Calculated properties

compound	space group	case	method	remark	result
YMoO3	#62	[001] axis strained uniaxially by +1.2%	DFT (PBEsol)	not the ground state	magnetic moment per atom 0.15 Bohr magnetons per atom
TiNbP2	#160	with the lattice vectors of ScNbP2	r2SCAN meta-GGA	-	calculated band gap 0.00 eV
cadmium gallate	#74	-	DFT (PBEsol)	-	electron effective mass m* 0.18 m_0
NaZr2BiTe2	#166	at 1.5 GPa	rMS-RPBEl	-	density of states within about 0.2 eV of the Fermi energy 0.373 states/eV per atom